Calculated properties

MoSi2 (I4/mmm), isolated [001] nanowire with a diameter of 0.44 nm, made, 9 atoms per unit cell, composition Mo3Si6, T = 300 K, transport along the wire axis by r²SCAN (remark: not checked against measurements; partly reconstructed from the ideal cut; magnetic here, unlike the bulk, perhaps spuriously; another spin state competes) -> ballistic conductance (Fermi level shifted by -0.2 eV) 1.54 G₀, ballistic conductance (Fermi level shifted by -0.1 eV) 1.50 G₀, ballistic conductance (Fermi level shifted by +0.1 eV) 1.63 G₀, ballistic conductance (Fermi level shifted by +0.2 eV) 1.79 G₀
flat, adsorbate-free fcc Cu(332) surface, (1×1) slab by PBEsol + Boltzmann transport (remark: the same calculation in r2SCAN missed its lab check) -> diffuseness 1 - p of electron scattering (share of drift momentum lost, 0 if specular) 0.321, added resistivity times thickness per surface of a thick film (averaged over current directions) 3.78 μΩ cm nm, added resistivity times thickness per surface of a thick film (current along [1-10]) 1.90 μΩ cm nm, added resistivity times thickness per surface of a thick film (current along [11-3]) 5.67 μΩ cm nm, diffuseness 1 - p of electron scattering (share of drift momentum lost, 0 if specular) (before relaxation) 0.319, added resistivity times thickness per surface of a thick film (if it were fully diffuse) 11.77 μΩ cm nm
non-crystalline Al2SiO5, reaction Si-O + NH3 → Si-NH2 + H-O of one molecule with one Si-O bond, single representative site, bond length 1.61 Å, bond angle 150° at the leaving O, nearest neighbors 4 O for the attacked Si and 1 Si and 1 Al for the leaving O by r2SCAN+rVV10 (remark: this method missed its lab check on reaction energies; a learned potential made the glass; other bonds change too; the search is unsure in glasses with a metal; the attacked bond doesn't fully break) -> free energy of reaction (each gas at 1 bar, 25 °C) 2.11 eV, free energy of reaction (each gas at 1 bar, 400 °C) 2.79 eV, free energy of reaction (each gas at 1 bar, 900 °C) 3.66 eV
amine-functionalized monoclinic HfO2(001) bearing 3.8 bridging NH2 and 3.8 bridging OH groups per square nanometer, reaction BuSH → SBu* + H* (by S-H scission; BuSH = butanethiol), A = 1.06 nm² per cell by ωB97M-V//r2SCAN+rVV10 (remark: not checked against measurements; the slab has a lower form) -> reaction energy (from the separated reactants to the adsorbed products, with the surface annealed) -0.83 eV
aqueous cleavage of the Si-N bond of Si(SiH3)(NH2)2-NHSiH3 (a cluster model of silicon-rich nitride) by H3PO4, plus 3 explicit H2O, etchant conc. 1 M, proceeding associatively by PBE0-D3(BJ)/SMD//B3LYP-D4 (remark: this method missed its lab check) -> Gibbs energy of the product complex relative to the separated reactants (25 °C) -41.1 kJ/mol
Σ7 (21-30)[0001] symmetric tilt grain boundary in hcp Re by PBEsol + Landauer transport (remark: the same calculation in r2SCAN missed its lab check) -> specific resistance 1.00 fΩ m², mean electron reflection probability 53.6 %, Landauer conductance per area 0.5338 ×10¹⁵ S/m²
V (Im-3m) by r²SCAN (remark: not checked against measurements) -> Fermi surface area summed over both spins 86.8 Å⁻², mean Fermi velocity 4.84 ×10⁵ m/s, density of states at the Fermi level 1.67 states/(eV atom)
NiSi(010) slab with one Ge atom substituted at the Si site 1.6 Å below its Ni/Si-terminated surface, unit cell with b < a < c by RPBE on rescaled rev-vdW-DF2 geometries (remark: the same calculation in rev-vdW-DF2 missed its lab check on pure metals) -> substitution energy (Ge taken from solid Ge, Si returned to solid Si) 0.60 eV, segregation energy (from the like site 5.0 Å deep, negative if this site is favored) 0.07 eV